DFT results

Sr₂Pt₄CuP₃ in P-4m2, tetragonal; r2SCAN meta-GGA; permittivity at 633 nm (ε1) 1.7; permittivity at 633 nm (ε2) 16
TaNb12Sn3 in Pmmm; r2SCAN meta-GGA; permittivity at 633 nm (ε1) -3.1; permittivity at 633 nm (ε2) 26
SrPt₃O₄ in Pm-3n, cubic; r2SCAN meta-GGA; permittivity at 633 nm (ε1) 2.3; permittivity at 633 nm (ε2) 12
Mg6In12Sn in R-3m; r2SCAN meta-GGA; permittivity at 633 nm (ε1) -33; permittivity at 633 nm (ε2) 23